Ti12Al3Ge (Pmmm)
functional: DFT-r2SCAN
average volume per atom: 16.6 A^3/atom

Rb₂BiSbO₄ (C2)
functional: DFT-r2SCAN
m*_DOS (electrons): 1.0 m₀
conduction-band effective DOS at 300 K: 2.6e+19 cm⁻³
energy separation to the next conduction band: 1.19 eV
m_h*: 2.4 m₀
m*_DOS,h: 3.6 m₀
N_v at 300 K: 1.7e+20 cm⁻³

Ta₃Au₂ (I4/mmm)
functional: DFT-r2SCAN
heat of formation: -0.17 eV atom⁻¹

HfTe₂ (P6₃mc)
functional: r2SCAN+rVV10
shear elastic modulus: 17.1 GPa
elastic modulus (E): 42.5 GPa
Poisson ratio (ν): 0.24
mass per unit volume: 7.66 g cm⁻³
B: 24.5 GPa
elastic anisotropy index Aᵁ: 2.9

ScGaO₃ (C2/c)
functional: DFT-r2SCAN
K_0: 167 GPa

K3Na3MnBr8 (R-3m)
functional: r2SCAN+U+rVV10
distance to the convex hull: 28 meV/atom
mass per unit volume: 3.14 g cm⁻³

Rb12Au6O (R-3)
functional: DFT-r2SCAN
heat of formation: -0.33 eV atom⁻¹

Ba₃Zn₂Sn₄ (C2/m)
functional: DFT-r2SCAN
elastic stiffness constant C11: 63.2 GPa
elastic stiffness constant C12: 24.1 GPa
elastic stiffness constant C13: 19.0 GPa
elastic stiffness constant C22: 91.7 GPa
elastic stiffness constant C23: 19.8 GPa
elastic stiffness constant C33: 79.2 GPa